Crystal, Case, Functional, Remark, Result
"amorphous multicomponent oxide with In, Ga and Zn cations in a mole ratio of 3:2:1", "O atom (bonded to 2 In and 1 Ga; 3.00 Å from the defect) at an O vacancy (charge +2; the missing O was bonded to 1 In, 1 Ga and 1 Zn; nearest metals Ga at 2.1 Å, Zn at 2.1 Å, In at 2.2 Å, Ga at 3.1 Å and Ga at 3.3 Å)", r2SCAN meta-GGA, such values missed their lab check; a learned potential made the glass, ¹⁷O quadrupole coupling C_Q (eQV_zz/h) 4.96 MHz; quadrupolar asymmetry parameter ηQ 0.57
amorphous In-Ga-Zn oxide (In:Ga:Zn = 2:1:3), "O atom (bonded to 3 In and 1 Zn; 2.78 Å from the defect) at an O vacancy (charge 0; the missing O was bonded to 2 In and 2 Zn; nearest metals In at 1.3 Å, Zn at 2.1 Å, In at 2.4 Å, Zn at 3.1 Å and Zn at 3.1 Å)", LAK on r2SCAN geometries, such values missed their lab check; a learned potential made the glass, ¹⁷O quadrupole coupling C_Q (eQV_zz/h) 2.35 MHz
"amorphous multicomponent oxide with In, Ga and Zn cations in a mole ratio of 5:1:3", "O atom (bonded to 2 In and 2 Zn; 2.99 Å from the defect) at an O vacancy with one H 3.0 Å away (charge -1; as H on metal; the missing O was bonded to 1 Ga and 2 Zn; the metals nearest to the vacant site are Ga at 1.6 Å, Zn at 1.7 Å, Zn at 2.0 Å, Zn at 3.0 Å and Zn at 3.2 Å)", LAK on r2SCAN geometries, "such values missed their lab check; a learned potential made the glass; it may ionize in a larger cell; metals trap two of the electrons, and in HSE06 such forms are almost never as stable as charge +1", ¹⁷O quadrupole coupling C_Q (eQV_zz/h) 1.39 MHz
"amorphous multicomponent oxide with In, Ga and Zn cations in a mole ratio of 2:3:1", "O atom (bonded to 1 In and 2 Ga; 2.78 Å from the defect) at an O vacancy holding one H (charge -1; as H on metal; the missing O was bonded to 1 In, 2 Ga and 1 Zn; nearest metals In at 1.6 Å, Ga at 2.0 Å, Ga at 2.1 Å, Zn at 2.7 Å and Ga at 3.5 Å)", r2SCAN meta-GGA, "such values missed their lab check; a learned potential made the glass; it may ionize in a larger cell; metals trap two of the electrons, and in HSE06 such forms are almost never as stable as charge +1", ¹⁷O quadrupole coupling C_Q (eQV_zz/h) 4.41 MHz; quadrupolar asymmetry parameter ηQ 0.56
a-In-Ga-O (cation ratio In:Ga = 1:5), "O atom (bonded to 1 In and 3 Ga; to 1 In and 2 Ga without the defect; 3.21 Å from the defect) at an O vacancy (charge +2; the missing O was bonded to 3 Ga; nearest metals Ga at 1.6 Å, Ga at 2.4 Å, Ga at 3.1 Å, In at 3.3 Å and Ga at 3.6 Å)", HSE06 on r2SCAN geometries, such values missed their lab check; a learned potential made the glass; includes a lasting rearrangement of the glass, ¹⁷O quadrupole coupling C_Q (eQV_zz/h) 2.72 MHz
amorphous In-Ga oxide (In:Ga = 1:2), "O atom (bonded to 2 In and 2 Ga; to 2 In and 1 Ga without the defect; 2.48 Å from the defect) at an O vacancy holding one H (charge -1; as H on metal; the missing O was bonded to 3 Ga; nearest metals Ga at 1.9 Å, Ga at 2.1 Å, Ga at 2.4 Å, Ga at 2.7 Å and Ga at 3.4 Å)", LAK on r2SCAN geometries, "such values missed their lab check; a learned potential made the glass; it may ionize in a larger cell; metals trap two of the electrons, and in HSE06 such forms are almost never as stable as charge +1", ¹⁷O quadrupole coupling C_Q (eQV_zz/h) -3.85 MHz
"amorphous multicomponent oxide with In, Ga and Zn cations in a mole ratio of 1:3:6", "O atom (bonded to 4 Zn at 1.95 to 2.02 Å), defect-free, melt-quenched sample 5", r2SCAN meta-GGA, such values missed their lab check; a learned potential made the glass, ¹⁷O quadrupole coupling C_Q (eQV_zz/h) -0.95 MHz; quadrupolar asymmetry parameter ηQ 0.31
a-In-Zn-O (cation ratio In:Zn = 1:5), "O atom (bonded to 4 Zn at 1.95 to 2.01 Å), defect-free, melt-quenched sample 6", r2SCAN meta-GGA, such values missed their lab check; a learned potential made the glass, ¹⁷O quadrupole coupling C_Q (eQV_zz/h) 1.39 MHz; quadrupolar asymmetry parameter ηQ 0.60
amorphous Ga-Zn oxide (Ga:Zn = 1:2), "O atom (bonded to 1 Ga and 3 Zn; 3.88 Å from the defect) at interstitial H (charge +1; as a hydroxyl; nearest metals Zn at 2.4 Å, Zn at 2.4 Å, Zn at 2.4 Å, Ga at 2.6 Å and Zn at 2.8 Å)", LAK on r2SCAN geometries, such values missed their lab check; a learned potential made the glass; includes a lasting rearrangement of the glass, ¹⁷O quadrupole coupling C_Q (eQV_zz/h) -3.43 MHz
a-In-Zn-O (cation ratio In:Zn = 5:1), "O atom (bonded to 4 In at 2.15 to 2.33 Å), defect-free, melt-quenched sample 7", HSE06 on r2SCAN geometries, such values missed their lab check; a learned potential made the glass, ¹⁷O quadrupole coupling C_Q (eQV_zz/h) -2.13 MHz
a-Ga-Zn-O (cation ratio Ga:Zn = 1:1), "O atom (bonded to 2 Ga and 1 Zn; 3.30 Å from the defect) at interstitial H (charge -1; as H on metal; nearest metals Ga at 1.6 Å, Ga at 2.5 Å, Zn at 2.7 Å, Ga at 2.8 Å and Zn at 3.0 Å)", HSE06 on r2SCAN geometries, such values missed their lab check; a learned potential made the glass; usually not the lowest form at this charge; includes a lasting rearrangement of the glass, ¹⁷O quadrupole coupling C_Q (eQV_zz/h) 4.66 MHz
a-Ga-Zn-O (cation ratio Ga:Zn = 5:1), "O atom (bonded to 3 Ga and 1 Zn at 1.96 to 2.06 Å), defect-free, melt-quenched sample 4", r2SCAN meta-GGA, such values missed their lab check; a learned potential made the glass, ¹⁷O quadrupole coupling C_Q (eQV_zz/h) -2.76 MHz; quadrupolar asymmetry parameter ηQ 0.27
"amorphous multicomponent oxide with In, Ga and Zn cations in a mole ratio of 1:2:1", "O atom (bonded to 2 In and 1 Ga; 3.08 Å from the defect) at an O vacancy (charge +2; the missing O was bonded to 2 In and 1 Ga; nearest metals Ga at 2.4 Å, In at 2.4 Å, In at 2.4 Å, Zn at 3.0 Å and In at 3.6 Å)", HSE06 on r2SCAN geometries, such values missed their lab check; a learned potential made the glass, ¹⁷O quadrupole coupling C_Q (eQV_zz/h) 6.88 MHz
amorphous In-Ga-Zn oxide (In:Ga:Zn = 1:4:1), "O atom (bonded to 1 In, 1 Ga and 2 Zn at 1.96 to 2.17 Å), defect-free, quenched sample 7", HSE06 on r2SCAN geometries, such values missed their lab check; a learned potential made the glass, ¹⁷O quadrupole coupling C_Q (eQV_zz/h) 2.36 MHz
low-density amorphous InGaZnO4 (5.53 g/cm³), "O atom (bonded to 2 In and 1 Ga; 3.61 Å from the defect) at interstitial H (charge +1; as a hydroxyl; nearest metals In at 2.5 Å, In at 2.6 Å, Ga at 2.9 Å, In at 3.2 Å and In at 3.5 Å)", r2SCAN meta-GGA, such values missed their lab check; a learned potential made the glass, ¹⁷O quadrupole coupling C_Q (eQV_zz/h) 4.63 MHz; quadrupolar asymmetry parameter ηQ 0.53
a-In-Ga-O (cation ratio In:Ga = 1:1), "O atom (bonded to 1 In and 2 Ga; 2.97 Å from the defect) at an O vacancy (charge 0; the missing O was bonded to 3 Ga; nearest metals Ga at 1.5 Å, Ga at 1.6 Å, Ga at 2.4 Å, In at 3.4 Å and Ga at 3.4 Å)", LAK on r2SCAN geometries, such values missed their lab check; a learned potential made the glass, ¹⁷O quadrupole coupling C_Q (eQV_zz/h) 5.01 MHz
Ga2O3 with an amorphous structure, "O atom (bonded to 3 Ga at 1.83 to 1.89 Å), defect-free, melt-quenched sample 8", HSE06 on r2SCAN geometries, such values missed their lab check; a learned potential made the glass, ¹⁷O quadrupole coupling C_Q (eQV_zz/h) 4.79 MHz
a-In-Ga-O (cation ratio In:Ga = 2:1), "O atom (bonded to 3 In and 1 Ga; 2.67 Å from the defect) at an O vacancy holding one H (charge +1; as H on metal; the missing O was bonded to 2 In and 1 Ga; nearest metals In at 1.9 Å, Ga at 2.0 Å, In at 2.5 Å, In at 3.4 Å and In at 3.4 Å)", HSE06 on r2SCAN geometries, such values missed their lab check; a learned potential made the glass, ¹⁷O quadrupole coupling C_Q (eQV_zz/h) 2.45 MHz
amorphous In-Zn oxide (In:Zn = 2:1), "O atom (bonded to 1 In and 3 Zn; 3.36 Å from the defect) at interstitial H (charge +1; as a hydroxyl; nearest metals Zn at 2.4 Å, Zn at 2.5 Å, Zn at 2.5 Å, In at 2.8 Å and Zn at 2.9 Å)", r2SCAN meta-GGA, such values missed their lab check; a learned potential made the glass, ¹⁷O quadrupole coupling C_Q (eQV_zz/h) -1.41 MHz; quadrupolar asymmetry parameter ηQ 0.22
a-Ga-Zn-O (cation ratio Ga:Zn = 2:1), "O atom (bonded to 3 Ga; 3.00 Å from the defect) at interstitial H (charge +1; as a hydroxyl; nearest metals Ga at 2.4 Å, Zn at 2.5 Å, Zn at 2.6 Å, Ga at 2.7 Å and Ga at 3.0 Å)", LAK on r2SCAN geometries, such values missed their lab check; a learned potential made the glass; includes a lasting rearrangement of the glass, ¹⁷O quadrupole coupling C_Q (eQV_zz/h) 3.56 MHz
amorphous In-Ga-Zn oxide (In:Ga:Zn = 4:1:1), "O atom (bonded to 1 In, 1 Ga and 2 Zn; 3.35 Å from the defect) at interstitial H (charge -1; as H on metal; nearest metals Zn at 1.8 Å, In at 1.8 Å, Zn at 3.2 Å, Ga at 3.4 Å and Ga at 3.7 Å)", HSE06 on r2SCAN geometries, such values missed their lab check; a learned potential made the glass; usually not the lowest form at this charge; includes a lasting rearrangement of the glass, ¹⁷O quadrupole coupling C_Q (eQV_zz/h) -3.84 MHz
a-In-Ga-O (cation ratio In:Ga = 3:1), "O atom (bonded to 3 In and 1 Ga; 3.83 Å from the defect) at interstitial H (charge +1; as a hydroxyl; nearest metals In at 2.4 Å, In at 2.6 Å, Ga at 2.8 Å, In at 2.8 Å and In at 3.0 Å)", r2SCAN meta-GGA, such values missed their lab check; a learned potential made the glass; includes a lasting rearrangement of the glass, ¹⁷O quadrupole coupling C_Q (eQV_zz/h) 3.07 MHz; quadrupolar asymmetry parameter ηQ 0.48
a-Ga-Zn-O (cation ratio Ga:Zn = 1:5), "O atom (bonded to 1 Ga and 3 Zn at 1.82 to 2.07 Å), defect-free, melt-quenched sample 5", HSE06 on r2SCAN geometries, such values missed their lab check; a learned potential made the glass, ¹⁷O quadrupole coupling C_Q (eQV_zz/h) -3.05 MHz
amorphous In-Ga-Zn oxide (In:Ga:Zn = 3:1:1), "O atom (bonded to 2 In and 2 Ga at 1.85 to 2.45 Å), defect-free, quenched sample 5", r2SCAN meta-GGA, "such values missed their lab check; a learned potential made the glass; the sign means little, as η is near 1", ¹⁷O quadrupole coupling C_Q (eQV_zz/h) -2.92 MHz; quadrupolar asymmetry parameter ηQ 0.96
In2O3 with an amorphous structure, "O atom (bonded to 4 In; 3.27 Å from the defect) at interstitial H (charge -1; as a hydroxyl; nearest metals In at 2.6 Å, In at 2.7 Å, In at 2.7 Å, In at 2.8 Å and In at 2.9 Å)", r2SCAN meta-GGA, "such values missed their lab check; a learned potential made the glass; it may ionize in a larger cell; metals trap two of the electrons, and in HSE06 such forms are almost never as stable as charge +1; includes a lasting rearrangement of the glass", ¹⁷O quadrupole coupling C_Q (eQV_zz/h) -3.41 MHz; quadrupolar asymmetry parameter ηQ 0.78
"amorphous multicomponent oxide with In, Ga and Zn cations in a mole ratio of 2:1:1", "O atom (bonded to 3 In and 1 Zn; 3.36 Å from the defect) at interstitial H (charge -1; as H on metal; nearest metals In at 1.8 Å, In at 1.9 Å, Zn at 2.7 Å, Zn at 3.0 Å and In at 3.2 Å)", r2SCAN meta-GGA, such values missed their lab check; a learned potential made the glass; usually not the lowest form at this charge, ¹⁷O quadrupole coupling C_Q (eQV_zz/h) -3.59 MHz; quadrupolar asymmetry parameter ηQ 0.20
"amorphous multicomponent oxide with In, Ga and Zn cations in a mole ratio of 1:1:4", "O atom (bonded to 2 In and 2 Zn; 3.43 Å from the defect) at an O vacancy holding one H (charge -1; as H on metal; the missing O was bonded to 1 In and 2 Zn; nearest metals Zn at 1.6 Å, Zn at 1.8 Å, In at 1.8 Å, In at 2.8 Å and Zn at 2.8 Å)", HSE06 on r2SCAN geometries, "such values missed their lab check; a learned potential made the glass; metals trap two of the electrons, and in HSE06 such forms are almost never as stable as charge +1", ¹⁷O quadrupole coupling C_Q (eQV_zz/h) -3.04 MHz
"amorphous multicomponent oxide with In, Ga and Zn cations in a mole ratio of 10:1:1", "O atom (bonded to 2 In and 1 Zn; 3.95 Å from the defect) at an O vacancy (charge 0; the missing O was bonded to 4 In; nearest metals In at 1.8 Å, In at 2.0 Å, In at 2.4 Å, In at 2.7 Å and In at 3.9 Å)", r2SCAN meta-GGA, such values missed their lab check; a learned potential made the glass, ¹⁷O quadrupole coupling C_Q (eQV_zz/h) 2.90 MHz; quadrupolar asymmetry parameter ηQ 0.33
"amorphous multicomponent oxide with In, Ga and Zn cations in a mole ratio of 1:3:2", "O atom (bonded to 2 Ga and 1 Zn; 3.01 Å from the defect) at an O vacancy (charge +2; the missing O was bonded to 2 Ga and 1 Zn; nearest metals Ga at 1.9 Å, Zn at 2.6 Å, Ga at 2.6 Å, Ga at 3.3 Å and Zn at 3.4 Å)", HSE06 on r2SCAN geometries, such values missed their lab check; a learned potential made the glass, ¹⁷O quadrupole coupling C_Q (eQV_zz/h) 4.09 MHz
amorphous In-Zn oxide (In:Zn = 1:1), "O atom (bonded to 1 In and 3 Zn; 2.96 Å from the defect) at an O vacancy (charge +2; the missing O was bonded to 4 In; nearest metals In at 2.3 Å, In at 2.5 Å, In at 2.7 Å, In at 2.8 Å and Zn at 3.1 Å)", r2SCAN meta-GGA, such values missed their lab check; a learned potential made the glass; includes a lasting rearrangement of the glass, ¹⁷O quadrupole coupling C_Q (eQV_zz/h) 2.39 MHz; quadrupolar asymmetry parameter ηQ 0.83